Simulation summary

## Pd3AgCu3AuIn4 (P3m1)
SevenNet-0 (machine-learned potential) results
formation energy: -0.19 eV per atom